{"compound": "In3AsSb2", "space_group": "P3m1", "method": "DFT-LDA", "E_form [eV per atom]": -0.12}
{"compound": "Mg3NiSc4", "space_group": "Im-3m", "method": "r2SCAN meta-GGA", "E_form [eV per atom]": -0.06}
{"compound": "tetragonal intermetallic LaHf2Al4", "space_group": "No. 139", "method": "OFR2", "E_form [eV per atom]": -0.39}
{"compound": "cubic intermetallic ZrAuAl", "space_group": "No. 216", "method": "r2SCAN meta-GGA", "E_form [eV per atom]": -0.67}
{"compound": "monoclinic Cu2ZnI3Cl", "space_group": "No. 8", "method": "PET-OMat-S+D3(BJ) (machine-learned potential)", "E_form [eV per atom]": -0.60}
{"compound": "berndtite (tin(IV) sulfide)", "space_group": "No. 164", "method": "DFT-LDA", "remark": "doubtful: it includes the strain energy of another functional's geometry", "E_form [eV per atom]": -0.51, "experimental value": "formation enthalpy -167.4 kJ/mol (298 K)"}
{"compound": "Al5P4As", "space_group": "Imm2", "method": "r2SCAN meta-GGA", "E_form [eV per atom]": -0.72}
{"compound": "cubic intermetallic Ta2NbIr", "space_group": "No. 225", "method": "DFT-LDA", "E_form [eV per atom]": -0.39}
{"compound": "orthorhombic Sc2TiNb3Mo3Ga3", "space_group": "No. 35", "method": "DFT (PBEsol)", "remark": "doubtful: it relaxed to a cell whose proportions differ from the given one's by over 8%", "E_form [eV per atom]": -0.29}
{"compound": "monoclinic BePbSn2Te4 (beryllium lead tin telluride)", "space_group": "No. 10", "method": "PET-OMAD-S (machine-learned potential)", "E_form [eV per atom]": -0.13}
{"compound": "trigonal Ge2CdS2Te", "space_group": "No. 156", "method": "HSE06 hybrid DFT", "E_form [eV per atom]": -0.22}
{"compound": "monoclinic Sn2Ge2SSe3", "space_group": "No. 6", "method": "rVV10", "E_form [eV per atom]": -0.40}
{"compound": "tetragonal intermetallic ZrGa", "space_group": "No. 123", "method": "DFT-LDA", "E_form [eV per atom]": -0.59}
{"compound": "hexagonal Ca4N2ClI", "space_group": "No. 187", "method": "DFT-LDA", "remark": "doubtful: it includes the strain energy of another functional's geometry", "E_form [eV per atom]": -1.72}
{"compound": "cubic zirconium monosilicide", "space_group": "No. 225", "method": "r2SCAN meta-GGA", "E_form [eV per atom]": -0.76, "experimental value": "ZrSi (orthorhombic): formation enthalpy -35.4 kcal/mol"}
{"compound": "orthorhombic WOF3", "space_group": "No. 63", "method": "DFT-LDA", "remark": "doubtful: it includes the strain energy of another functional's geometry", "E_form [eV per atom]": -2.69}
{"compound": "tetragonal ordered In0.25Ga0.75Sb", "space_group": "No. 121", "method": "PET-OMAD-S+D3(BJ) (machine-learned potential)", "E_form [eV per atom]": -0.04}
{"compound": "ZrSn2S2Se4", "space_group": "P3m1", "method": "r2SCAN+D3(BJ)", "E_form [eV per atom]": -0.89}
{"compound": "orthorhombic CuGaSeTe", "space_group": "No. 24", "method": "SCAN+rVV10", "E_form [eV per atom]": -0.36}
{"compound": "ZrRuAu2", "space_group": "P4/mmm", "method": "DFT (PBEsol)", "E_form [eV per atom]": -0.43}
{"compound": "orthorhombic intermetallic Au3Cu", "space_group": "No. 25", "method": "MS-PBEl", "E_form [eV per atom]": -0.01, "experimental value": "Au3Cu (phase not stated): formation enthalpy -16.1 kJ/mol, or -0.0417 eV/atom (298 K)"}
{"compound": "tetragonal BaSr2AlO (barium strontium aluminum oxide)", "space_group": "No. 123", "method": "SOGGA", "E_form [eV per atom]": -1.11}
{"compound": "MgYLu2O", "space_group": "P4/mmm", "method": "MACE-MPA-0 (machine-learned potential)", "E_form [eV per atom]": -1.25}
{"compound": "CaBiSbF8", "space_group": "Cm", "method": "r2SCAN+D3(BJ)", "E_form [eV per atom]": -2.99}
{"compound": "rhombohedral Mg3Ta2O8 (magnesium tantalum oxide)", "space_group": "No. 166", "method": "DFT (PBEsol)", "E_form [eV per atom]": -2.79}
{"compound": "tetragonal intermetallic BaLu3", "space_group": "No. 123", "method": "DFT-LDA", "remark": "doubtful: it includes the strain energy of another functional's geometry", "E_form [eV per atom]": 0.24}
{"compound": "ZnTa2O6", "space_group": "P42/mnm", "method": "MACE-MPA-0 (machine-learned potential)", "E_form [eV per atom]": -2.71}
{"compound": "orthorhombic intermetallic V3Li", "space_group": "No. 65", "method": "HSE06 hybrid DFT", "E_form [eV per atom]": 0.14}
{"compound": "orthorhombic Zr3MoW2Si3 (zirconium molybdenum tungsten silicide)", "space_group": "No. 38", "method": "r2SCAN+D3(BJ)", "E_form [eV per atom]": -0.63}
{"compound": "monoclinic Ca2SnPtO6 (calcium tin platinum oxide)", "space_group": "No. 12", "method": "DFT (PBEsol)", "E_form [eV per atom]": -2.02}
{"compound": "orthorhombic Ga4CO4", "space_group": "No. 36", "method": "SevenNet-0+D3(BJ) (machine-learned potential)", "E_form [eV per atom]": -1.35}
{"compound": "orthorhombic CaTe3 (calcium telluride)", "space_group": "No. 41", "method": "DFT-LDA", "E_form [eV per atom]": -0.68}